{"formula": "GdNi₄P₂", "sg": "P4₂/mnm", "case": "(100) slab, Gd-terminated, with Ni beneath", "xc": "r²SCAN", "work function φ [eV]": 3.06}
{"formula": "AuCu3-type LaPd₃", "case": "(110) slab, LaPd-terminated, with 2 Pd beneath", "xc": "r²SCAN", "work function φ [eV]": 2.59}
{"formula": "La₅ZnTe₄", "sg": "I4/m", "case": "(100) slab, LaTe-terminated, with LaZn beneath", "xc": "r2SCAN+rVV10", "work function φ [eV]": 3.05}
{"formula": "Hf₄NiP", "sg": "P4/mcc", "case": "(001) slab, terminated by a half layer of NiP, with 4 Hf beneath", "xc": "r²SCAN", "work function φ [eV]": 4.17}
{"formula": "YbAl₂Ge₂", "sg": "P3̄m1", "case": "(0001) slab, Al-terminated, with Ge beneath", "xc": "r²SCAN", "work function φ [eV]": 4.08}
{"formula": "Yb₄As₃", "sg": "I4̄3d", "case": "(110) slab, As-terminated, with YbAs beneath", "xc": "r2SCAN+rVV10", "work function φ [eV]": 4.45}
{"formula": "V₂Fe₃Ge₂", "sg": "R3m", "case": "(011̄5) slab, Ge-terminated, with Fe and V beneath", "xc": "r²SCAN", "work function φ [eV]": 4.68}
{"formula": "KCu4As2", "sg": "R-3m", "case": "(01-12) surface, ending in half a plane of K over Cu", "xc": "r²SCAN", "work function φ [eV]": 3.08}
{"formula": "Co₄Ga", "sg": "I4/m", "case": "(110) slab, Co-terminated, with Co, Co and Co beneath", "xc": "r²SCAN", "work function φ [eV]": 4.37}
{"formula": "Ir₂Si", "sg": "Pnma", "case": "(100) slab, Ir-terminated, with Ir beneath", "xc": "r²SCAN", "work function φ [eV]": 4.81}
{"formula": "Sc₁₁Si₁₀", "sg": "I4/mmm", "case": "(101) slab, Si-terminated, with 4 Sc beneath", "xc": "r²SCAN", "work function φ [eV]": 3.66}
{"formula": "NdGeSi", "sg": "Imma", "case": "(011) slab, Nd-terminated, with Si beneath", "xc": "r²SCAN", "work function φ [eV]": 2.83}